Sm(SO4)(OH) [P21/c] was studied in r²SCAN, where its Pugh's ratio B/G equals 2.41, its longitudinal sound velocity v_L equals 5.45 km s⁻¹, its shear-wave speed c_s equals 2.81 km s⁻¹, its average sound velocity equals 3.15 km s⁻¹, its Debye temperature (Θ_D) equals 420 K and its minimum lattice contribution to the thermal conductivity equals 1.2 W/m·K.
S₄TiZr [#12] was studied in r2SCAN+rVV10, where its Pugh's ratio B/G equals 1.43, its longitudinal sound velocity v_L equals 4.66 km s⁻¹, its shear-wave speed c_s equals 2.80 km s⁻¹, its average sound velocity equals 3.10 km s⁻¹, its Debye temperature (Θ_D) equals 334 K and its minimum lattice contribution to the thermal conductivity equals 0.75 W/m·K.
Within r2SCAN+rVV10, RbScGeSe3 [P21/m] is found to have a Pugh's ratio B/G of 1.59, a longitudinal sound velocity v_L of 3.57 km s⁻¹, a shear-wave speed c_s of 2.08 km s⁻¹, an average sound velocity of 2.31 km s⁻¹, a Debye temperature (Θ_D) of 226 K and a minimum lattice contribution to the thermal conductivity of 0.46 W/m·K.
Within r²SCAN, K₂NiP₂ [#63] is found to have a Pugh's ratio B/G of 1.72, a longitudinal sound velocity v_L of 4.22 km s⁻¹, a shear-wave speed c_s of 2.41 km s⁻¹, an average sound velocity of 2.68 km s⁻¹, a Debye temperature (Θ_D) of 275 K and a minimum lattice contribution to the thermal conductivity of 0.60 W/m·K.
Within r2SCAN+rVV10, AsS₃Tl₃ [#160] is found to have a Pugh's ratio B/G of 2.66, a longitudinal sound velocity v_L of 2.35 km s⁻¹, a shear-wave speed c_s of 1.18 km s⁻¹, an average sound velocity of 1.32 km s⁻¹, a Debye temperature (Θ_D) of 132 K and a minimum lattice contribution to the thermal conductivity of 0.29 W/m·K.
SrRu4P12 [Im-3] was studied in r²SCAN (remark: metallic, and in good metals electrons carry most of the heat), where its Pugh's ratio B/G equals 1.64, its longitudinal sound velocity v_L equals 7.46 km s⁻¹, its shear-wave speed c_s equals 4.32 km s⁻¹, its average sound velocity equals 4.80 km s⁻¹, its Debye temperature (Θ_D) equals 572 K and its minimum lattice contribution to the thermal conductivity equals 1.4 W/m·K.
Within r2SCAN+U, InMoO₄ [#164] is found to have a Pugh's ratio B/G of 2.29, a longitudinal sound velocity v_L of 3.83 km s⁻¹, a shear-wave speed c_s of 2.01 km s⁻¹, an average sound velocity of 2.25 km s⁻¹, a Debye temperature (Θ_D) of 255 K and a minimum lattice contribution to the thermal conductivity of 0.63 W/m·K.
Within r2SCAN+rVV10, Bi₂SbSe₃Y₆ [#12] (remark: metallic, and in good metals electrons carry most of the heat) is found to have a Pugh's ratio B/G of 1.66, a longitudinal sound velocity v_L of 4.40 km s⁻¹, a shear-wave speed c_s of 2.54 km s⁻¹, an average sound velocity of 2.82 km s⁻¹, a Debye temperature (Θ_D) of 280 K and a minimum lattice contribution to the thermal conductivity of 0.59 W/m·K.
Within r²SCAN, N₅Ti₈ [#115] (remark: metallic, and in good metals electrons carry most of the heat) is found to have a Pugh's ratio B/G of 2.10, a longitudinal sound velocity v_L of 8.47 km s⁻¹, a shear-wave speed c_s of 4.57 km s⁻¹, an average sound velocity of 5.10 km s⁻¹, a Debye temperature (Θ_D) of 672 K and a minimum lattice contribution to the thermal conductivity of 1.9 W/m·K.
NRuV₂ [#194] was studied in r²SCAN (remark: metallic, and in good metals electrons carry most of the heat), where its Pugh's ratio B/G equals 2.02, its longitudinal sound velocity v_L equals 7.69 km s⁻¹, its shear-wave speed c_s equals 4.20 km s⁻¹, its average sound velocity equals 4.68 km s⁻¹, its Debye temperature (Θ_D) equals 625 K and its minimum lattice contribution to the thermal conductivity equals 1.8 W/m·K.
Within r2SCAN+rVV10, Au₂S₃Sn [#36] is found to have a Pugh's ratio B/G of 2.42, a longitudinal sound velocity v_L of 2.31 km s⁻¹, a shear-wave speed c_s of 1.19 km s⁻¹, an average sound velocity of 1.33 km s⁻¹, a Debye temperature (Θ_D) of 136 K and a minimum lattice contribution to the thermal conductivity of 0.31 W/m·K.
Al₂La₂Zn₁₅ [#166] was studied in r²SCAN (remark: metallic, and in good metals electrons carry most of the heat), where its Pugh's ratio B/G equals 1.39, its longitudinal sound velocity v_L equals 4.98 km s⁻¹, its shear-wave speed c_s equals 3.02 km s⁻¹, its average sound velocity equals 3.34 km s⁻¹, its Debye temperature (Θ_D) equals 391 K and its minimum lattice contribution to the thermal conductivity equals 0.95 W/m·K.